First-principles data

| Crystal | Space group | Theory | Result |
|---|---|---|---|
| Pt3As2 | C2/c, no. 15 | r²SCAN | Pt 5d projected DOS at the Fermi level (states/eV per Pt atom) 0.24; As 4s projected DOS at the Fermi level (states/eV per As atom) 0.047; As 4p projected DOS at the Fermi level (states/eV per As atom) 0.31 |
| SnGa3 | Cmcm, no. 63 | r²SCAN | Ga 4s projected DOS at the Fermi level (states/eV per Ga atom) 0.10; Ga 4p projected DOS at the Fermi level (states/eV per Ga atom) 0.30; Sn 5s projected DOS at the Fermi level (states/eV per Sn atom) 0.083; Sn 5p projected DOS at the Fermi level (states/eV per Sn atom) 0.37 |
| Cr2Na2As2H | I4/mmm, no. 139 | r²SCAN | Cr 3d projected DOS at the Fermi level (states/eV per Cr atom) 0.25; As 4s projected DOS at the Fermi level (states/eV per As atom) 0.001; As 4p projected DOS at the Fermi level (states/eV per As atom) 0.070; H 1s projected DOS at the Fermi level (states/eV per H atom) 0.057 |
| Mn3As2 | Cmc2_1, no. 36 | r²SCAN | Mn 3d projected DOS at the Fermi level (states/eV per Mn atom) 0.24; As 4s projected DOS at the Fermi level (states/eV per As atom) 0.004; As 4p projected DOS at the Fermi level (states/eV per As atom) 0.073 |
| Ga2Cu9La3 | Immm, no. 71 | r²SCAN | La 5d projected DOS at the Fermi level (states/eV per La atom) 0.85; La 4f projected DOS at the Fermi level (states/eV per La atom) 0.11; Cu 3d projected DOS at the Fermi level (states/eV per Cu atom) 0.092; Ga 4s projected DOS at the Fermi level (states/eV per Ga atom) 0.044; Ga 4p projected DOS at the Fermi level (states/eV per Ga atom) 0.68 |
| La5Ir2In | I4/mcm | r²SCAN | La 5d projected DOS at the Fermi level (states/eV per La atom) 0.97; La 4f projected DOS at the Fermi level (states/eV per La atom) 0.10; Ir 5d projected DOS at the Fermi level (states/eV per Ir atom) 0.23; In 5s projected DOS at the Fermi level (states/eV per In atom) 0.029; In 5p projected DOS at the Fermi level (states/eV per In atom) 0.73 |
| SnAuGeTe3 | P2_1/m, no. 11 | r2SCAN+rVV10 | Au 5d projected DOS at the Fermi level (states/eV per Au atom) 0.13; Sn 5s projected DOS at the Fermi level (states/eV per Sn atom) 0.11; Sn 5p projected DOS at the Fermi level (states/eV per Sn atom) 0.11; Ge 4s projected DOS at the Fermi level (states/eV per Ge atom) 0.17; Ge 4p projected DOS at the Fermi level (states/eV per Ge atom) 0.092; Te 5s projected DOS at the Fermi level (states/eV per Te atom) 0.010 |
| YAu3Si2 | C2/m | r²SCAN | Y 4d projected DOS at the Fermi level (states/eV per Y atom) 0.48; Au 5d projected DOS at the Fermi level (states/eV per Au atom) 0.11; Si 3p projected DOS at the Fermi level (states/eV per Si atom) 0.40 |